SiO₂(101) (α-cristobalite, 4.9 single silanols/nm²), band of the antisymmetric Si-O stretch of O bonded to two Si (one mode per cell) at the reacting site before the step O-SiMe3* + ZnEt2 → O-ZnEt* + SiMe3Et (earlier: SiMe3(NMe2) binds at O-H and loses NMe2 as HNMe2), slab model with a cell area of 1.6 nm² by GGA-PBEsol (remark: not checked against measurements) → infrared intensity (per cell, field normal to the surface) 310 km/mol
adsorbate-free Rh (111) facet, C atom (in C6H14NSi; bonded to H, N and 2 C; one of 2 alike) of reacted SiH3(NiPr2) (split into C6H14NSi (on Rh) and 3 × H (on Rh)), coverage = 1.01/nm2 by PBEsol ΔSCF on r2SCAN+rVV10 geometries (remark: not checked against measurements; other products may be lower; the hole is probably overscreened in this small cell; a charge-transfer final state, so the main line may lie higher) → core-level C 1s binding-energy shift (relative to C bonded to H, N and 2 C in gaseous SiH3(NiPr2), after adding the adsorbate-free surface's work function) -0.31 eV
InAl₃P₄ in P4̄3m, #215, W interstitial (Wᵢ), alloy with ordered site occupancies by r2SCAN with HSE06 band edges (remark: a lower state may be missing; spin-orbit coupling matters here, and is left out; less sure for a partly filled d or f shell; a charge may not be stable; an unsure finite-size correction; the host's gap may be too narrow) → transition level above valence band (+3/+2) 0.24 eV, transition level below conduction band (+3/+2) 2.16 eV
monoclinic HfO₂ in P2₁/c, #14, C-for-O substitution adjacent to a La-for-Hf substitution (C_O–La_Hf), O site type: 3 × Hf at mean 2.08 Å, spin polarization 2 μB at q = +1 and 1 μB at q = 0, metastable minimum used for q = 0 by HSE06 + one-dimensional multiphonon theory (remark: it has rearranged away from the named sites; one charge is never the lowest (negative U); the host also self-traps holes; such values missed their lab check badly, and real capture can be far faster) → direct multiphonon capture cross-section at 300 K (hole capture at charge 0) 4.3e-22 cm², direct multiphonon capture cross-section at 150 K (hole capture at charge 0) 2e-23 cm², direct multiphonon capture cross-section at 450 K (hole capture at charge 0) 6.8e-21 cm², direct multiphonon capture coefficient at 300 K (hole capture at charge 0) 2.8e-15 cm³/s, activation energy of the capture cross-section near 300 K (hole capture at charge 0) 0.16 eV